crystal & symmetry & system & theory & electron affinity (EA) [eV] \\
\hline
ordered Hf₀.₅Ti₀.₅O₂ & #12 & (001) slab, 14.5 Å slab & PBEsol & 3.93 \\